DFT results

Formula; Space group; Case; Method; Result
Al4Ag2MoNb; Pmm2; Pd(Ag) (next to 2 Ag, 6 Al, 2 Mo and 2 Nb), sublattice concentration 1/8; DFT-PBEsol; density of states N(E) averaged over approximately EF ± 0.4 eV 0.646 states/eV per atom
Pd9MnCa2; P4/mmm; V(Pd)⁰ (site 3 of 4), simulation box of 24 atoms; SOGGA11; "density of states N(E) averaged over approximately EF ± 0.4 eV 0.805 states/eV per atom; spin polarization near EF 0.69 %; total spin moment ms of the cell 9.056 Bohr magnetons; highest spin magnetic moment among all atomic sites 3.862 Bohr magnetons"
In2Y4O; I4/mmm; Y(In)⁰, simulation box of 35 atoms; HLE17; density of states N(E) averaged over approximately EF ± 0.4 eV 0.744 states/eV per atom
Mn2LaGeSi; I4mm; -; r²SCAN+rVV10; "density of states N(E) averaged over approximately EF ± 0.4 eV 0.719 states/eV per atom; spin polarization near EF -12.97 %; highest spin magnetic moment among all atomic sites 3.420 Bohr magnetons"
Hf2CSe; R3m; Zr(Hf) (site 1 of 2), sublattice concentration 1/14; OFR2; density of states N(E) averaged over approximately EF ± 0.4 eV 0.176 states/eV per atom
CaRu2Ga3; Cmcm; Au substituting for Ru, 1 in 8; DFT-r2SCAN; density of states N(E) averaged over approximately EF ± 0.4 eV 0.512 states/eV per atom
ordered Hf0.5Ti1.5Cu; P4mm; -; r²SCAN+rVV10+SOC; density of states N(E) averaged over approximately EF ± 0.4 eV 0.640 states/eV per atom
CuO; P42/mmc; Mo(Cu), sublattice concentration 1/16; r²SCAN+rVV10; "density of states N(E) averaged over approximately EF ± 0.4 eV 0.207 states/eV per atom; spin polarization near EF 8.51 %; highest spin magnetic moment among all atomic sites 1.362 Bohr magnetons"